DFT results

Calculations on one Au atom adsorbed on the Ag(111) slab with an applied equibiaxial tensile strain of 1.5% with r2SCAN+rVV10 yield a d_min(adatom–Ag) at the lowest-energy adsorption site of 2.69 angstrom, a Δz from the clean surface's topmost atom, at the most stable binding site of 2.03 angstrom, a Bader charge in the ground-state adsorption site of -0.33 e, a size of the adatom's Hirshfeld spin moment at its lowest-energy binding site of 0.00 μB and an energy of the hcp hollow relative to the fcc hollow of 0.016 eV.